DFT results

| Crystal | Case | Method | Remark | Result |
|---|---|---|---|---|
| P-doped GaN (P63mc, 6.25% of N sites substituted, 2.7×10²¹ cm⁻³) | non-SOC calculation, ordered array of neutral impurities, host at its undoped r2SCAN lattice constants | TASK on r²SCAN geometries | not checked against measurements | CBM shift upon doping, with host-core alignment 0.074 eV; conduction-band-edge spectral weight after doping 87 %; P character at the bottom of the conduction band 1.1 % |
| 2H-MoSe2 (P63/mmc) with Sn on 4.17% of the Mo sites (6.7×10²⁰ cm⁻³) | bulk layered crystal, periodic array of neutral dopants, at the undoped r2SCAN+rVV10 lattice, no spin-orbit coupling | LAK on r²SCAN+rVV10 geometries | not checked against measurements | CBM shift upon doping, with host-core alignment -0.002 eV; conduction-band-edge spectral weight after doping 80 %; Sn character at the bottom of the conduction band 1.7 %; exchange splitting of the conduction band minimum (minority minus majority spin) 0.126 eV |
| 2H-WS₂ (P63/mmc) with a substitutional Ru_W density of 7.7×10²⁰ cm⁻³ (4.17% of the W sublattice) | bulk layered material, dopants in the neutral charge state, periodically repeated, pristine-host r2SCAN+rVV10 cell, C2v (mm2) point symmetry at the dopant site, without SOC | LAK on r²SCAN+rVV10 geometries | not checked against measurements; another form is close in energy, and other methods may prefer it | CBM shift upon doping, with host-core alignment 0.011 eV; conduction-band-edge spectral weight after doping 79 %; Ru character at the bottom of the conduction band 2.9 % |